Calculated properties

NbMoN$_{2}$ (P6$_{3}$/mmc), (11$\bar{2}$0) face, 5.8 Å film by DFT-PBE => mean nearest-neighbour (NN) spacing 2.088 Å, vertical distance between the film's topmost and bottommost nuclei 4.108 Å, minimum interatomic distance 2.040 Å